{"formula": "Mn–Ge pair (neutral atoms, isolated)", "case": "lowest electronic state found, head-on collision, by centre-of-mass energy", "xc": "scalar-relativistic ωB97M-V", "remark": "not checked against measurements", "minimum approach distance at an energy of 1 eV [Å]": 1.855, "minimum approach distance at an energy of 3 eV [Å]": 1.728, "minimum approach distance at an energy of 10 eV [Å]": 1.505, "minimum approach distance at an energy of 30 eV [Å]": 1.267, "minimum approach distance at an energy of 100 eV [Å]": 1.000, "minimum approach distance at an energy of 300 eV [Å]": 0.768}
{"formula": "C–Hg pair (neutral atoms, isolated)", "case": "lowest electronic state found, head-on collision, by centre-of-mass energy", "xc": "scalar-relativistic LDA", "remark": "not checked against measurements", "minimum approach distance at an energy of 1 eV [Å]": 1.581, "minimum approach distance at an energy of 3 eV [Å]": 1.487, "minimum approach distance at an energy of 10 eV [Å]": 1.317, "minimum approach distance at an energy of 30 eV [Å]": 1.113, "minimum approach distance at an energy of 100 eV [Å]": 0.871, "minimum approach distance at an energy of 300 eV [Å]": 0.664}
{"formula": "Be–Sc pair (neutral atoms, isolated)", "case": "lowest electronic state found, head-on collision, by centre-of-mass energy", "xc": "scalar-relativistic CCSD(T)", "remark": "not checked against measurements", "minimum approach distance at an energy of 30 eV [Å]": 0.954, "minimum approach distance at an energy of 100 eV [Å]": 0.693, "minimum approach distance at an energy of 300 eV [Å]": 0.4605, "minimum approach distance at an energy of 1000 eV [Å]": 0.2817, "minimum approach distance at an energy of 3000 eV [Å]": 0.1595}
{"formula": "K–Xe pair (neutral atoms, isolated)", "case": "lowest electronic state found, head-on collision, by centre-of-mass energy", "xc": "scalar-relativistic ωB97M-V", "remark": "not checked against measurements", "minimum approach distance at an energy of 1 eV [Å]": 2.710, "minimum approach distance at an energy of 3 eV [Å]": 2.358, "minimum approach distance at an energy of 10 eV [Å]": 1.962, "minimum approach distance at an energy of 30 eV [Å]": 1.586, "minimum approach distance at an energy of 100 eV [Å]": 1.195, "minimum approach distance at an energy of 300 eV [Å]": 0.880}
{"formula": "Ti–Sb pair (neutral atoms, isolated)", "case": "lowest electronic state found, head-on collision, by centre-of-mass energy", "xc": "scalar-relativistic Hartree-Fock", "remark": "not checked against measurements", "minimum approach distance at an energy of 1000 eV [Å]": 0.610, "minimum approach distance at an energy of 3000 eV [Å]": 0.4233}
{"formula": "an isolated pair of neutral Ag and Bi atoms", "case": "lowest electronic state found, head-on collision, by centre-of-mass energy", "xc": "scalar-relativistic CCSD(T)", "remark": "not checked against measurements; lacks spin-orbit coupling, which matters here", "minimum approach distance at an energy of 1 eV [Å]": 2.097, "minimum approach distance at an energy of 3 eV [Å]": 1.983, "minimum approach distance at an energy of 10 eV [Å]": 1.782, "minimum approach distance at an energy of 30 eV [Å]": 1.554, "minimum approach distance at an energy of 100 eV [Å]": 1.282}
{"formula": "an isolated pair of neutral Ga and As atoms", "case": "lowest electronic state found, head-on collision, by centre-of-mass energy", "xc": "scalar-relativistic ωB97M-V", "remark": "not checked against measurements", "minimum approach distance at an energy of 1 eV [Å]": 1.803, "minimum approach distance at an energy of 3 eV [Å]": 1.689, "minimum approach distance at an energy of 10 eV [Å]": 1.490, "minimum approach distance at an energy of 30 eV [Å]": 1.265, "minimum approach distance at an energy of 100 eV [Å]": 1.007, "minimum approach distance at an energy of 300 eV [Å]": 0.799}
{"formula": "V–I pair (neutral atoms, isolated)", "case": "lowest electronic state found, head-on collision, by centre-of-mass energy", "xc": "scalar-relativistic MP2", "remark": "not checked against measurements", "minimum approach distance at an energy of 1 eV [Å]": 1.921, "minimum approach distance at an energy of 3 eV [Å]": 1.837, "minimum approach distance at an energy of 10 eV [Å]": 1.662, "minimum approach distance at an energy of 30 eV [Å]": 1.429, "minimum approach distance at an energy of 100 eV [Å]": 1.135, "minimum approach distance at an energy of 300 eV [Å]": 0.870}
{"formula": "an isolated pair of neutral Sr and Ir atoms", "case": "lowest electronic state found, head-on collision, by centre-of-mass energy", "xc": "scalar-relativistic r2SCAN", "remark": "not checked against measurements; lacks spin-orbit coupling, which matters here", "minimum approach distance at an energy of 1 eV [Å]": 1.806, "minimum approach distance at an energy of 3 eV [Å]": 1.731, "minimum approach distance at an energy of 10 eV [Å]": 1.593, "minimum approach distance at an energy of 30 eV [Å]": 1.410, "minimum approach distance at an energy of 100 eV [Å]": 1.171}
{"formula": "an isolated pair of neutral Ni and Re atoms", "case": "lowest electronic state found, head-on collision, by centre-of-mass energy", "xc": "scalar-relativistic PBE0", "remark": "not checked against measurements; lacks spin-orbit coupling, which matters here", "minimum approach distance at an energy of 1 eV [Å]": 1.768, "minimum approach distance at an energy of 3 eV [Å]": 1.673, "minimum approach distance at an energy of 10 eV [Å]": 1.502, "minimum approach distance at an energy of 30 eV [Å]": 1.299, "minimum approach distance at an energy of 100 eV [Å]": 1.064}
{"formula": "Cl–Ni pair (neutral atoms, isolated)", "case": "lowest electronic state found, head-on collision, by centre-of-mass energy", "xc": "scalar-relativistic CCSD(T)", "remark": "not checked against measurements", "minimum approach distance at an energy of 1 eV [Å]": 1.534, "minimum approach distance at an energy of 3 eV [Å]": 1.471, "minimum approach distance at an energy of 10 eV [Å]": 1.330, "minimum approach distance at an energy of 30 eV [Å]": 1.133, "minimum approach distance at an energy of 100 eV [Å]": 0.884, "minimum approach distance at an energy of 300 eV [Å]": 0.687}
{"formula": "an isolated pair of neutral Cd and Hf atoms", "case": "lowest electronic state found, head-on collision, by centre-of-mass energy", "xc": "scalar-relativistic LDA", "remark": "not checked against measurements; lacks spin-orbit coupling, which matters here", "minimum approach distance at an energy of 1 eV [Å]": 2.201, "minimum approach distance at an energy of 3 eV [Å]": 2.033, "minimum approach distance at an energy of 10 eV [Å]": 1.771, "minimum approach distance at an energy of 30 eV [Å]": 1.496, "minimum approach distance at an energy of 100 eV [Å]": 1.206}
{"formula": "Rh–Ta pair (neutral atoms, isolated)", "case": "lowest electronic state found, head-on collision, by centre-of-mass energy", "xc": "scalar-relativistic CCSD(T)", "remark": "not checked against measurements", "minimum approach distance at an energy of 300 eV [Å]": 0.939, "minimum approach distance at an energy of 3000 eV [Å]": 0.528}
{"formula": "an isolated pair of neutral Y and Zr atoms", "case": "lowest electronic state found, head-on collision, by centre-of-mass energy", "xc": "scalar-relativistic LDA", "remark": "not checked against measurements", "minimum approach distance at an energy of 1 eV [Å]": 1.834, "minimum approach distance at an energy of 3 eV [Å]": 1.762, "minimum approach distance at an energy of 10 eV [Å]": 1.619, "minimum approach distance at an energy of 30 eV [Å]": 1.418, "minimum approach distance at an energy of 100 eV [Å]": 1.154, "minimum approach distance at an energy of 300 eV [Å]": 0.905}
{"formula": "Se–Zr pair (neutral atoms, isolated)", "case": "lowest electronic state found, head-on collision, by centre-of-mass energy", "xc": "scalar-relativistic PBE0", "remark": "not checked against measurements", "minimum approach distance at an energy of 1 eV [Å]": 1.789, "minimum approach distance at an energy of 3 eV [Å]": 1.734, "minimum approach distance at an energy of 10 eV [Å]": 1.604, "minimum approach distance at an energy of 30 eV [Å]": 1.405, "minimum approach distance at an energy of 100 eV [Å]": 1.125, "minimum approach distance at an energy of 300 eV [Å]": 0.864}
{"formula": "Ca–Y pair (neutral atoms, isolated)", "case": "lowest electronic state found, head-on collision, by centre-of-mass energy", "xc": "scalar-relativistic MP2", "remark": "not checked against measurements", "minimum approach distance at an energy of 10 eV [Å]": 1.735, "minimum approach distance at an energy of 30 eV [Å]": 1.407, "minimum approach distance at an energy of 100 eV [Å]": 1.081, "minimum approach distance at an energy of 300 eV [Å]": 0.817, "minimum approach distance at an energy of 1000 eV [Å]": 0.560}